formula	symmetry	case	method	result
Pr2Ni17	P63/mmc	-	DFT (r2SCAN)	rigidity modulus 78 GPa; E-modulus 202 GPa
fluorosulfuryl azide	Cc, No. 9	(130) surface plane	r²SCAN+rVV10	surface energy per unit area 0.14 J/m²